Calculated properties

* Bi3Tl3Se2STe3 (space group No. 8): sX-LDA theoretical Eg 0.42 eV
* CdAl2GeSbAs3 (space group Cm): OFR2 theoretical Eg 0.83 eV
* Si2N2O (space group No. 36), shear strain of +1.12% between the [001] and [100] directions: r²SCAN0 theoretical Eg 7.64 eV
* In3Al2P2As3 (space group Imm2), +3% shear strain between [100] and [001]: DFT-r2SCAN theoretical Eg 1.12 eV
* rock-salt BaO (space group No. 225), biaxially strained by +0.5% in the (110) plane: AK13 theoretical Eg 3.52 eV [measured: unstrained BaO (Fm-3m): band gap = 3.8 eV]
* Cd4Se3Te (space group Cm): HISS theoretical Eg 1.63 eV
* YIn4N5 (space group No. 119): DFT-r2SCAN theoretical Eg 0.32 eV
* HfTi2Hg3 (space group No. 123): DFT-HSE06 theoretical Eg 0.00 eV
* MgSc4Zr (space group No. 123): HSE12s theoretical Eg 0.00 eV
* MgLuPt2Al2 (space group P-3m1), on the lattice of MgLaPt2Al2: HSE12s+SOC theoretical Eg 0.00 eV
* ZnTiO3 (space group No. 36), under uniaxial strain of -1.5% in the [010] direction: r²SCAN+D3(BJ) theoretical Eg 2.87 eV [measured: unstrained ZnTiO3 (R-3): band gap = 3.1 eV]
* ordered LiAl0.5Ga0.5I4 (space group No. 5), +1.5% strain along [001], no Poisson relaxation: DD-PBE0 theoretical Eg 4.93 eV